Simulation summary

compound	symmetry	system	functional	remark	result
adsorbed layer of P atoms on Si-terminated Mo3Si(110)	-	1.35 nm² cell	rev-vdW-DF2	-	work function for an areal density of 13.3 adsorbates per nm² 4.92 eV; adsorbate Bader charge, averaged over the adlayer, at 13.3 adsorbates/nm² -0.41 e; work function for an areal density of 14.8 adsorbates per nm² 4.84 eV; adsorbate Bader charge, averaged over the adlayer, at 14.8 adsorbates/nm² -0.37 e
free-standing graphene with a 21.8° tilt boundary of pentagons and heptagons	-	in a periodic sheet of 96 atoms	r²SCAN+rVV10	-	work function 4.41 eV
pseudomorphic Os on single-layer MoS2	-	1 monolayer	r²SCAN+rVV10	-	workfunction 5.34 eV; shortest interfacial bond length to substrate S 2.30 Å; Bader charge per atom in the first layer 0.23 e; size of the outermost atomic layer's Hirshfeld spin moment, per atom 1.10 μB; top-layer d-band centroid relative to the Fermi energy -1.54 eV
an adlayer of EtCp on Al/Ni-terminated NiAl(110)	-	1.64 nm² cell	rev-vdW-DF2	-	work function for an areal density of 0.6 adsorbates per nm² 4.30 eV; adsorbate Bader charge, averaged over the adlayer, at 0.6 adsorbates/nm² -0.89 e; work function for an areal density of 1.2 adsorbates per nm² 3.81 eV; adsorbate Bader charge, averaged over the adlayer, at 1.2 adsorbates/nm² -0.92 e; work function for an areal density of 1.8 adsorbates per nm² 3.79 eV; adsorbate Bader charge, averaged over the adlayer, at 1.8 adsorbates/nm² -0.60 e
pseudomorphic Al on bare cubic TaN(100)	-	3 monolayers	r²SCAN+rVV10	includes a change of the substrate itself; a form with a torn or sheared substrate is lower; a soft, vacancy-free slab, unlike the real crystal; the slab's layers can slide, which moves energies by 0.2 eV	workfunction 4.06 eV; shortest interfacial bond length to substrate N 2.16 Å; Bader charge per atom in the first layer 0.82 e; size of the outermost atomic layer's Hirshfeld spin moment, per atom 0.00 μB
an adlayer of RuCp on Al-terminated RuAl(100)	-	1.07 nm² cell	rev-vdW-DF2	-	work function for an areal density of 3.7 adsorbates per nm² 3.47 eV; adsorbate Bader charge, averaged over the adlayer, at 3.7 adsorbates/nm² -1.34 e
atomic carbon overlayer on the ruthenium (10-15) surface	-	1.35 nm² cell	rev-vdW-DF2	-	work function for an areal density of 0.7 adsorbates per nm² 4.93 eV; adsorbate Bader charge, averaged over the adlayer, at 0.7 adsorbates/nm² -0.73 e; work function for an areal density of 3.0 adsorbates per nm² 5.21 eV; adsorbate Bader charge, averaged over the adlayer, at 3.0 adsorbates/nm² -0.71 e
O-adsorbed Al(110) (θ = 13.3 O/nm², initially adsorbate-free surface)	-	0.90 nm² cell	r²SCAN+rVV10	a rebuilt layer, which a real surface needn't reach; this method missed its lab check on level shifts	surface work function 4.38 eV; ΔΦ relative to the unmodified surface 0.20 eV
TaP	I4_1md	free-standing [110] nanowire (d = 1.24 nm), 36 atoms per repeat, as Ta18P18	RPBE on rescaled r²SCAN geometries	this method missed its lab check on elements' work functions; partly reconstructed from the ideal cut	WF 4.33 eV
epitaxial Ni lattice-matched in-plane to TiN(111), with a full layer of O at the positions of the next N atoms	-	3 monolayers	r²SCAN+rVV10	an idealized termination	workfunction 4.18 eV; shortest interfacial bond length to substrate O 1.91 Å; Bader charge per atom in the first layer 0.28 e; size of the outermost atomic layer's Hirshfeld spin moment, per atom 1.03 μB; top-layer d-band centroid relative to the Fermi energy -1.80 eV
MoP	P-6m2	freestanding 0.48-nm-thick (0001)-oriented thin film, 3 atomic layers, both faces Mo-terminated	PBEsol on rescaled r²SCAN geometries	this method missed its lab check on elements' work functions	WF 4.46 eV
Co/Co(0001)	-	0.85 nm² cell	rev-vdW-DF2	-	work function for an areal density of 1.2 adsorbates per nm² 4.76 eV; adsorbate Bader charge, averaged over the adlayer, at 1.2 adsorbates/nm² 0.07 e; work function for an areal density of 18.8 adsorbates per nm² 5.21 eV; adsorbate Bader charge, averaged over the adlayer, at 18.8 adsorbates/nm² -0.02 e